Simulation summary

| Crystal | Symmetry | Case | Theory | Remark | Substitution energy [eV] |
|---|---|---|---|---|---|
| CsCl-type RhIn | Pm-3m | Nb substituting for Rh, 1 in 16 | r²SCAN | - | 1.93 |
| arsenopyrite-type IrN2 | - | S_N center (site 1 of 2), 1 in 32 | r²SCAN | - | 0.61 |
| Cd2Zn4S3Se3 | Pmm2, No. 25 | Te_Se center (site 2 of 3), 1 in 6 | PET-MAD-S 1.6+D3(BJ) (machine-learned potential) | - | 0.72 |
| Pt5InBi | P4/mmm | Cd substituting for Bi, 1 in 4 | HSE | - | 0.63 |
| Pd13B2 | P-1, No. 2 | Ga_B center, 1 in 4 | GGA-PBEsol | - | 1.23 |
| Sc3Cu2Zn3 | P-62m, No. 189 | Al_Zn center, 1 in 9 | GGA-PBEsol | - | -0.30 |
| Sc3ZnAl3Ge2 | P31m, No. 157 | Sn_Ge center, 1 in 6 | r²SCAN | - | 0.80 |
| Pt3NiAl2 | C2/m, No. 12 | Ir_Pt center (next to 6 Al, 2 Ni and 4 Pt), 1 in 18 | HSE | - | 0.58 |
| pyrochlore-type In2Si2O7 | - | Ge_Si center, 1 in 8 | r²SCAN+D3(BJ)-ATM | - | 3.11 |
| PtPdAuBi | F-43m, No. 216 | Pb_Bi center, 1 in 8 | r²SCAN | - | -0.16 |
| RuZn6 | Fm-3m | Cu substituting for Zn, 1 in 24 | BEEF-vdW | doubtful: it includes the strain energy of another functional's geometry | -0.07 |
| TaNb5As2P4 | P1, No. 1 | Zr_Ta center, 1 in 4 | PET-MAD-S 1.6 (machine-learned potential) | - | -0.88 |